DFT results

Within DFT-PBEsol, orthorhombic Ta$_3$W$_2$Mo$_3$(100) surface (space group Immm, No. 71) (8.0 Å thick film) is found to have a vacuum work function of 4.1 eV. A (001) thin film of CrAl$_2$ (ca. 12 Å thick, outermost aluminum exchanged for gallium) was studied in HSEsol (remark: doubtful), where its vacuum work function equals 4.6 eV. monoclinic Hf$_3$TaNb$_2$C$_6$(010) surface (space group C2/m, No. 12) (14.4 Å thick film) was studied in DFT-HSE06, where its vacuum work function equals 3.6 eV. Within WC, tetragonal Fe$_4$Zn$_3$(101) surface (space group I4/mmm, No. 139) (8.6 Å thick film) is found to have a vacuum work function of 3.4 eV. The (110) surface of TaMo (space group I4/mmm) (8.0 Å film) was studied in DFT-PBEsol, where its vacuum work function equals 4.1 eV. The (10-10) surface of V2W (space group P-3m1) (3.7 Å film) was studied in DFT-HSE06, where its vacuum work function equals 4.3 eV. Within DFT (LDA), tetragonal V$_6$Ga$_2$C(101) surface (space group I4/mmm, No. 139) (4.4 Å thick film) is found to have a vacuum work function of 4.4 eV. Within N12, the (110) surface of YHf4Ru5 (space group P4/mmm) (9.1 Å film) is found to have a vacuum work function of 3.9 eV.